Simulation summary

When the gas-phase reaction HfCpCl3 + cyclo[CH2SiH2CH2SiH2] → Hf(CH2SiH2CH2SiH2(cyclo[CHCHCHCHCH]))Cl3 (second reactant: a molecular model of a carbosilane ring of two Si; surface modeled: a low-k organosilicate) is calculated with transition-state theory with Eckart tunneling on PW6B95-D3(BJ)//ωB97X-D3(BJ) (remark: not checked against measurements; another of the model's groups binds in the highest saddle, which may lie too low), the log10 of the rate constant in cm³ molecule⁻¹ s⁻¹ (100 °C, high-pressure limit) is -44.1, the log10 of the rate constant in cm³ molecule⁻¹ s⁻¹ (200 °C, high-pressure limit) is -38.2, the log10 of the rate constant in cm³ molecule⁻¹ s⁻¹ (300 °C, high-pressure limit) is -34.3 and the log10 of the rate constant in cm³ molecule⁻¹ s⁻¹ (400 °C, high-pressure limit) is -31.6.

When C on N's site next to C on Si's site in beta-Si3N4 in P63/m (charge +2, spin 1/2, on the N site with 3 Si at a mean 1.73 Å, about Cs symmetry, nucleus: N with 1 C at 1.44 Å and 2 Si at 1.74 Å, 1.44 Å from the atom with the most spin) is calculated with r²SCAN on HSE06 geometries (remark: in a test radical the isotropic part was over 25% off the all-electron value), the isotropic ¹⁴N hyperfine coupling a is -2.07 MHz and the axial ¹⁴N hyperfine coupling b (A∥ = a + 2b) is 2.06 MHz.

We ran r²SCAN + Landauer transport on substitutional Mg on Al sites at the Σ3 (112)[1-10] STGB in CsCl-structured NiAl (solute concentration per unit boundary area: 4.98 nm⁻²) (remark: this method missed its lab check on pure metals' clean boundaries; may not be converged) and found that its specific resistance added to the clean boundary's is 0.081 fΩ m², its specific resistance is 0.372 fΩ m², its mean electron reflection probability is 28.0 % and its Landauer conductance per area is 0.7540 ×10¹⁵ S/m².

When Zn on B's site in cubic BAs in F-43m (charge -1) is calculated with PBEsol, the distance from Zn to As (the 4 nearest As) is 2.26 Å and the stretching force constant between Zn and As (the 4 nearest As) is 10.7 eV/Å².

When a surface Ir atom (bonded to 9 Ir, and to Hf of the adsorbate; level with the adsorbate-free surface's top heavy atom; one of 2 alike) beside intact adsorbed Hf(NMe2)4 on clean Ir(111) (adsorbate coverage of 0.98 per nm²) is calculated with RPBE ΔSCF on r²SCAN+rVV10 geometries (remark: its lab check passed, but had no case like this), the core-level Ir 4f7/2 binding energy (from the Fermi level, calibrated to one measured line) is 60.26 eV and the core-level Ir 4f7/2 binding-energy shift (relative to the substrate's own line) is -0.55 eV.

When Ge-substituted Pca2₁ ZrO2, 6.25% of cation sites (film orientation (111), +2% biaxial strain, Zr30Ge2O64 simulation cell, one quasi-random structure) is calculated with LDA (remark: not checked against measurements), the mean static permittivity (at fixed strain) is 29.9, the static permittivity normal to the film (at fixed strain) is 31.9, the mean optical permittivity is 5.42, the static permittivity along the long axis a (at fixed strain) is 21.0, the static permittivity along b (at fixed strain) is 31.7 and the static permittivity along the polar axis c (at fixed strain) is 37.1.

We ran collision-limit rate theory on ωB97M-V//ωB97X-D3(BJ) on the gas-phase reaction ScBr3 + CH3OH → Sc(CH3O)Br2 + HBr (remark: this method missed its lab check on rates; no saddle was found, and the real rate may be far lower; the pair may be trapped as a complex) and found that its log10 of an upper bound on the reaction probability per collision (100 °C, high-pressure limit) is -0.8, its log10 of an upper bound on the reaction probability per collision (200 °C, high-pressure limit) is -0.7, its log10 of an upper bound on the reaction probability per collision (300 °C, high-pressure limit) is -0.6 and its log10 of an upper bound on the reaction probability per collision (400 °C, high-pressure limit) is -0.6.

We ran B2GP-PLYP-D3(BJ)//ωB97X-D3(BJ) on gaseous ZrCl(OEt) (name: chloro(ethoxo)zirconium) (remark: not checked against measurements) and found that its anion vertical detachment energy is 1.07 eV.

When gaseous GaHMe2 (name: hydridodimethylgallium) is calculated with PBE0-D3(BJ)//ωB97X-D3(BJ), the vertical ionization energy is 9.70 eV.

When a cluster of 6 Cu atoms on adsorbate-free Ge(100) in the p(2×2) buckled-dimer reconstruction (lowest-energy structure found, unreacted with the surface) is calculated with PBEsol (remark: the same calculation in r2SCAN+rVV10 missed its lab check; an atom lies within the surface; may include a change of the surface itself; includes the cost of raising sunken adatoms to the surface), the energy to detach one atom as an isolated adatom is 0.45 eV.

We ran RPBE ΔSCF on r²SCAN+rVV10 geometries on a C atom (in C4H10AlO; bonded to 3 H and Al) of reacted AlMe2(OiPr) (split into C4H10AlO (on Al and Ru) and CH3 (on Ru)) on bare RuAl (110) substrate (adsorbate coverage of 1.00 per nm²) (remark: not checked against measurements; other products may be lower; the hole is probably overscreened in this small cell) and found that its core-level C 1s binding-energy shift (relative to C bonded to 3 H and Al in gaseous AlMe2(OiPr), after adding the adsorbate-free surface's work function) is -1.35 eV.

When H loss from adsorbed Mo(NH2)(PF3)3 to give Mo(NH)(PF3)3* and H* on β-Mo2N(001) with Mo/N termination is calculated with r²SCAN+rVV10//rev-vdW-DF2 (remark: this method puts whole depositions too far uphill), the reaction energy (each species adsorbed separately) is 0.36 eV.

We ran r²SCAN + a Boltzmann size-effect model on InPdLu in P-62m (J ∥ [11-20] on (0001), single crystal, Fuchs-Sondheimer-type diffuse surfaces with p = 0) (remark: not checked against measurements; its bulk resistivity comes from a calculation that missed its lab check; the phonons aren't converged) and found that its thin-film resistivity at 295 K (5 nm thick) is 66.5 μΩ cm, its thin-film resistivity at 295 K (10 nm thick) is 61.4 μΩ cm and its thin-film resistivity at 295 K (20 nm thick) is 58.7 μΩ cm.

When the decomposition CH3CCH* → CH3CC* + H* over Si-terminated PtSi(011), indexed with b < a < c is calculated with rev-vdW-DF2 (remark: not checked against measurements), the reaction energy (each species adsorbed separately) is 0.51 eV.

When the gas-phase ligand exchange Ir(acac)(cod) + Si2H6 → IrH(cod) + CH3C(O)CHC(CH3)OSiH2SiH3 (acac: acetylacetonate, cod: 1,5-cyclooctadiene) is calculated with transition-state theory with Eckart tunneling on r²SCAN-D4//ωB97X-D3(BJ) (remark: not checked against measurements), the log10 of the rate constant in cm³ molecule⁻¹ s⁻¹ (100 °C, high-pressure limit) is -31.3, the log10 of the rate constant in cm³ molecule⁻¹ s⁻¹ (200 °C, high-pressure limit) is -26.2, the log10 of the rate constant in cm³ molecule⁻¹ s⁻¹ (300 °C, high-pressure limit) is -23.0 and the log10 of the rate constant in cm³ molecule⁻¹ s⁻¹ (400 °C, high-pressure limit) is -21.5.

When the gas-phase reaction MoHBr4 → MoBr3 + HBr is calculated with PBE0-D3(BJ) (remark: not checked against measurements; the products need a change of spin), the activation enthalpy at 298 K (one step) is 106.0 kJ/mol and the activation entropy at 298 K and 1 bar (one step) is 19 J/(mol K).

When the gas-phase dissociative electron attachment e⁻ + HfCpMe → HfCp + CH3⁻ is calculated with PBE0-D3(BJ)//ωB97X-D3(BJ) (remark: not checked against measurements), the thermochemical threshold energy at 0 K is 3.14 eV.

We ran ωB97M-V//ωB97X-D3(BJ) on the gas-phase dissociation InMe2(OMe)⁺ → InMe2⁺ + OCH3 (remark: not checked against measurements) and found that its dissociation energy at 0 K is 0.93 eV.

We ran binary-encounter-Bethe (BEB) theory on Hartree-Fock orbitals with an ωB97M-V threshold on gaseous IrH2Cl (name: chlorodihydridoiridium) (remark: not checked against measurements; Hartree-Fock's electronic state may differ from DFT's) and found that its total electron-impact ionization cross section at 10 eV is 0.211 Å², its total electron-impact ionization cross section at 12 eV is 0.768 Å², its total electron-impact ionization cross section at 15 eV is 2.00 Å², its total electron-impact ionization cross section at 20 eV is 4.57 Å², its total electron-impact ionization cross section at 30 eV is 7.72 Å² and its total electron-impact ionization cross section at 50 eV is 10.1 Å².

We ran r²SCAN on the Σ5 (310)[001] symmetric tilt grain boundary in rutile TiO2 (remark: not checked against measurements; may depend on the cell's size) and found that its grain boundary energy is 0.984 J/m² and its excess volume per area is 0.21 Å.

When an overlayer of NO on the TiSi2(131) slab terminated by both Si and Ti atoms (Strukturbericht C54, bulk axes a < b < c) (cell cross-section 1.11 nm^2) is calculated with harmonic free energies on RPBE//rev-vdW-DF2 (remark: not checked against measurements; rough, and ignores reactions), the equilibrium coverage (300 °C, under 10 Pa of NO) is 3.6 per nm² and the equilibrium coverage (400 °C, under 10 Pa of NO) is 3.6 per nm².

When the etch step COF2(g) → COF (on 1 Ga and 1 N) + F (on 1 Ga) (COF2 breaking its C-F bond) on adsorbate-free GaN(10-10) (supercell cross-section 0.99 nm²) is calculated with rev-vdW-DF2//r²SCAN+rVV10 (remark: not checked against measurements; a barrierless path may exist; the path starts from an adduct; the saddle covers only a later part of the step), the activation barrier (from the adsorbed state) is 0.36 eV and the transition-state energy (relative to the separated reactants) is -1.58 eV.

We ran B3LYP-D4/C-PCM on the intermediate in the aqueous oxidation of the Si-Si bond of Si(OH)2-Si on an edge of a ten-atom cage cut from silicon and capped with H, as on a (100) face (a cluster model of silicon) by HO2⁻ (3 further explicit waters, etchant at 1 mol/L, multistep oxidation; at this point: adduct) and found that its Si-Si distance (bond to the leaving group) is 2.400 Å.

We ran rev-vdW-DF2 on RhAl(110) slab with Al/Rh termination and a CH3C adsorbate layer (cell cross-section 1.01 nm^2) and found that its work function (4.9 per nm²) is 4.13 eV, its mean Bader charge per adsorbate (4.9 per nm²) is -0.91 e, its work function (5.9 per nm²) is 3.72 eV, its mean Bader charge per adsorbate (5.9 per nm²) is -0.76 e, its work function (6.9 per nm²) is 3.68 eV and its mean Bader charge per adsorbate (6.9 per nm²) is -0.82 e.

When In substituting for Al (In_Al) in zinc-blende AlAs (charge state 0, 1×10²⁰ defects per cm³) is calculated with HSE06 (partly with r²SCAN force constants) + T-matrix and Boltzmann transport (remark: the same calculation in r2SCAN missed its lab check), the mean phonon-defect scattering rate from the mass change alone (0.5 THz) is 0.023 ns⁻¹, the mean phonon-defect scattering rate from the mass change alone (1 THz) is 0.49 ns⁻¹, the mean phonon-defect scattering rate from the mass change alone (1.5 THz) is 4.6 ns⁻¹, the mean phonon-defect scattering rate from the mass change alone (2 THz) is 46 ns⁻¹, the mean phonon-defect scattering rate from the mass change alone (3 THz) is 42 ns⁻¹ and the mean phonon-defect scattering rate from the mass change alone (4 THz) is 29 ns⁻¹.

We ran HSE06 on interstitial Re in diamond cubic Si in Fd-3m (net spin 0 μB at charge +1 and 1 μB at charge 0) (remark: such values missed their lab check) and found that its relaxation energy (charge +1, from the geometry of charge 0) is 0.02 eV, its Huang Rhys factor (charge +1, from the geometry of charge 0) is 0.72, its effective phonon energy (charge +1, along the +1/0 configuration coordinate) is 30 meV, its relaxation energy (charge 0, from the geometry of charge +1) is 0.02 eV, its Huang Rhys factor (charge 0, from the geometry of charge +1) is 0.71 and its effective phonon energy (charge 0, along the +1/0 configuration coordinate) is 30 meV.

We ran r²SCAN+rVV10 on an antipolar Pbca Hf0.5Zr0.5O2 (001) slab in vacuum (6 cation layers) (Miller indices referred to a 10.0 × 5.2 × 5.1 Å cell, alternating Hf and Zr planes, clean surface) (remark: not checked against measurements) and found that its mean bond length of O bound to 2 cations (at the surface) is 2.00 Å, its mean Bader charge of O bound to 2 cations (at the surface) is -1.26 e, its mean bond length of O bound to 3 cations (at the surface) is 2.13 Å, its mean Bader charge of O bound to 3 cations (at the surface) is -1.32 e, its mean bond length of O bound to 4 cations (at the surface) is 2.24 Å and its mean Bader charge of O bound to 4 cations (at the surface) is -1.36 e.

When an O atom (bonded to 1 In, 2 Ga and 1 Zn at 1.85 to 2.15 Å) in amorphous In-Ga-Zn oxide (In:Ga:Zn = 2:3:1) (defect-free, quenched sample 1) is calculated with LAK on r²SCAN geometries (remark: such values missed their lab check; a learned potential made the glass), the quadrupole coupling C_Q of ¹⁷O is 2.63 MHz.

We ran ωB97M-V/SMD//B3LYP-D4 on the aqueous reaction with reactants H2O2 and Si(GeH3)(SiH3)2(SiH2OH) and products H2O and Si(GeH3)(SiH3)2(OSiH2OH) (in pure water, 1 M undissociated molecules, continuum solvation only) (remark: checked against only a few measurements) and found that its Gibbs energy of reaction at 25 °C is -498.9 kJ/mol and its electronic energy of reaction is -515.3 kJ/mol.

We ran scalar-relativistic r²SCAN on a pair of neutral Pd and Pt atoms in vacuum (lowest state found, referenced to the free atoms) (remark: not checked against measurements) and found that its interaction energy (0.4 Å apart) is 8020.7 eV, its interaction energy (0.45 Å apart) is 5562.2 eV, its interaction energy (0.5 Å apart) is 3965.5 eV, its interaction energy (0.6 Å apart) is 2168.1 eV, its interaction energy (0.7 Å apart) is 1244.2 eV and its interaction energy (0.8 Å apart) is 724.4 eV.

We ran LAK on r²SCAN geometries on an O atom (bonded to 1 In and 2 Zn; 2.53 Å from the defect) at interstitial H (charge -1; as a hydroxyl; nearest metals Zn at 2.4 Å, Ga at 2.6 Å, In at 2.6 Å, In at 2.9 Å and Zn at 3.2 Å) in amorphous-phase InGaZnO4 (remark: such values missed their lab check; a learned potential made the glass; it may ionize in a larger cell; metals trap two of the electrons, and in HSE06 such forms are almost never as stable as charge +1; includes a lasting rearrangement of the glass) and found that its quadrupole coupling C_Q of ¹⁷O is 5.16 MHz.

We ran ωB97M-V/SMD//B3LYP-D4 on the aqueous cleavage of the In-O bond of In(OH)2(H2O)-OZn(OH)(H2O)2 (a cluster model of an oxide of In, Ga, Zn or Sn, such as IGZO or ITO) by OH⁻ (explicit solvation by 3 extra waters, 1 molar etchant, hydrolytic mechanism) (remark: this method missed its lab check; the change with temperature is unreliable; the metal has fewer neighbors than in many solids, so may react far more easily than its film; the metal may hold too few waters; ωB97M-V's barriers on metals are below measured ones; forms with a further bridge, which can be much lower, were left out) and found that its Gibbs energy barrier at 80 °C (largest rise from the reactants or any minimum reached first) is 38.7 kJ/mol and its log10 of the Eyring rate per bond in s⁻¹ (80 °C, 1 mol/L of etchant) is 7.1.